Q: What does DFT (PBEsol) give for orthorhombic InGa3AsBi3 (space group Amm2)?
A: The bulk modulus K is 44 GPa.